First-principles data

With r2SCAN-D4//ωB97X-D3(BJ), we obtain for the reactant complex of the gas-phase protolysis Ir(acac)(cod) + H2O2 → Ir(OOH)(cod) + Hacac (singlet; Hacac: acetylacetone (enol), acac: acetylacetonate, cod: 1,5-cyclooctadiene) (remark: not checked against measurements) a 298 K enthalpy referenced to the isolated reactants of -33.4 kJ/mol.
With ωB97M-V//ωB97X-D3(BJ), we obtain for the reactant complex of the gas-phase abstraction Ru(cod)(CO)3 + CH3 → Ru(cyclo[CH2CH2CHCHCH2CHCHCH])(CO)3 + CH4 (doublet; cod: 1,5-cyclooctadiene) (remark: not checked against measurements) a 298 K enthalpy referenced to the isolated reactants of -4.7 kJ/mol.
Calculations on the reactant complex of the gas-phase abstraction Cu(P(CH3)3)(acac) + CH3 → Cu(CH3C(O)CHC(CH2)O)(P(CH3)3) + CH4 (doublet; acac: acetylacetonate) with r2SCAN-D4//ωB97X-D3(BJ) (remark: not checked against measurements) yield a 298 K enthalpy referenced to the isolated reactants of -65.7 kJ/mol.
With r2SCAN-D4//ωB97X-D3(BJ), we obtain for the reactant complex of the gas-phase protolysis VCl4 + CH3CH(CH3)OH → V(CH3CH(CH3)O)Cl3 + HCl (doublet) (remark: not checked against measurements) a 298 K enthalpy referenced to the isolated reactants of -51.0 kJ/mol.
Calculations on the product complex of the gas-phase abstraction B(CH3)3 + NH2 → B(CH2)(CH3)2 + NH3 (doublet) with ωB97M-V//ωB97X-D3(BJ) (remark: not checked against measurements) yield a 298 K enthalpy referenced to the isolated reactants of -84.6 kJ/mol.
With r2SCAN-D4//ωB97X-D3(BJ), we obtain for the reactant complex of the gas-phase protolysis Nb(OH)2F3 + H2O → Nb(OH)3F2 + HF (singlet) (remark: not checked against measurements) a 298 K enthalpy referenced to the isolated reactants of -66.0 kJ/mol.
Calculations on the reactant complex of the gas-phase reaction MoCp2 + Si(OOH)(OSiH3)3 → MoH(OOSi(OSiH3)3)Cp2 (triplet; second reactant: a molecular model of a hydroperoxide; surface modeled: silica) with r2SCAN-D4//ωB97X-D3(BJ) (remark: not checked against measurements) yield a 298 K enthalpy referenced to the isolated reactants of -46.3 kJ/mol.
With r2SCAN-D4//ωB97X-D3(BJ), we obtain for the prereaction complex for gas-phase formation of Al(CH3S)(CH3)2 and HCl from Al(CH3)2Cl and CH3SH by protonolysis (singlet) (remark: not checked against measurements) a 298 K enthalpy referenced to the isolated reactants of -73.2 kJ/mol.
Calculations on the precursor complex in the gas-phase ligand metathesis of NbHCl4 with AlH3 giving NbH2Cl3 and AlH2Cl (singlet) with r2SCAN-D4//ωB97X-D3(BJ) (remark: not checked against measurements) yield a 298 K enthalpy referenced to the isolated reactants of -113.0 kJ/mol.
Calculations on the reactant complex of the gas-phase abstraction Al(CH3CH(CH3)O)(CH3)2 + NH2 → Al(CH3CH(CH3)O)(CH2)(CH3) + NH3 (doublet) with PBE0-D3(BJ)//ωB97X-D3(BJ) (remark: not checked against measurements) yield a 298 K enthalpy referenced to the isolated reactants of -121.7 kJ/mol.
Calculations on the reactant complex of the gas-phase reaction MoO2(acac)2 + SiH3NHSiH3 → MoO2(N(SiH3)2)(acac) + Hacac (singlet; second reactant: a molecular model of an imide bridge; surface modeled: silicon nitride; Hacac: acetylacetone (enol), acac: acetylacetonate) with ωB97M-V//ωB97X-D3(BJ) (remark: not checked against measurements) yield a 298 K enthalpy referenced to the isolated reactants of -37.3 kJ/mol.
With PW6B95-D3(BJ)//ωB97X-D3(BJ), we obtain for the MoI3···SiCl3I product complex formed by gas-phase abstraction from MoI4 by SiCl3 (quartet) (remark: not checked against measurements) a 298 K enthalpy referenced to the isolated reactants of -106.2 kJ/mol.